DFT results

## Mg₂SrRaSe₄ (space group Cm, No. 8)
DFT-PBEsol results
magnetic moment: 0.00 μB/atom

## calcium hydride fluoride (space group P4₂/mmc, No. 131)
r²SCAN+rVV10 results
magnetic moment: 0.00 μB/atom

## InNaSi₂O₆ (space group C2/c, No. 15)
DFT-HSE06 results
magnetic moment: 0.00 μB/atom

## Pt₂SrSi₂ (space group P4/nmm, No. 129)
DFT-r2SCAN results
magnetic moment: 0.00 μB/atom

## cubic potassium hexachlorotellurate
r²SCAN+rVV10 results
magnetic moment: 0.00 μB/atom

## MoTi₄Sb (space group P4/mmm, No. 123)
DFT-r2SCAN results
magnetic moment: 0.00 μB/atom

## CuNb₃TiGe (space group C2, No. 5)
DFT-r2SCAN results
magnetic moment: 0.00 μB/atom

## Rb₅BrF₄ (space group R-3m, No. 166)
DFT-r2SCAN results
magnetic moment: 0.00 μB/atom

## Sb2TeCl (space group R-3m)
r²SCAN+rVV10 results
magnetic moment: 0.00 μB/atom

## Ag₂TcSc₂ (space group I4/mmm, No. 139)
DFT-PBEsol results
magnetic moment: 0.00 μB/atom

## Cs₆OS₂ (space group Fm-3m, No. 225)
r²SCAN+rVV10 results
magnetic moment: 0.00 μB/atom

## CaSr₄BaO₆ (space group P3m1, No. 156)
DFT-HSE06 results
magnetic moment: 0.00 μB/atom

## RbBa2AgO4 (space group I4/mmm)
r²SCAN+rVV10 results
magnetic moment: 0.00 μB/atom

## Sr2PdC3 (space group P3m1)
DFT-r2SCAN results
magnetic moment: 0.00 μB/atom

## MoNbIn₂S₄ (space group Pmm2, No. 25)
rev-vdW-DF2 results
magnetic moment: 0.00 μB/atom

## CdZr₂ (space group I4/mmm, No. 139)
DFT-r2SCAN results
magnetic moment: 0.00 μB/atom

## MgSiTe₅ (space group I-4, No. 82)
r²SCAN+rVV10 results
magnetic moment: 0.00 μB/atom

## NbSCl₂ (space group C2, No. 5)
r²SCAN+rVV10 results
magnetic moment: 0.00 μB/atom

## Pt₄LaBaGe₄ (space group Pm, No. 6)
DFT-r2SCAN results
magnetic moment: 0.00 μB/atom

## ordered Mg₀.₅Zn₀.₅TiO₃ (space group R3, No. 146)
DFT-r2SCAN results
magnetic moment: 0.00 μB/atom

## indium(III) bromide (space group C2/m, No. 12)
r²SCAN+rVV10 results
magnetic moment: 0.00 μB/atom

## Ca2GaGeN2 (space group P4mm)
r²SCAN+rVV10 results
magnetic moment: 0.00 μB/atom

## Ga₂MgBr₈ (space group P-3m1, No. 164)
r²SCAN+rVV10 results
magnetic moment: 0.00 μB/atom

## AuLiAs₂I₈ (space group P2, No. 3)
DFT-r2SCAN results
magnetic moment: 0.00 μB/atom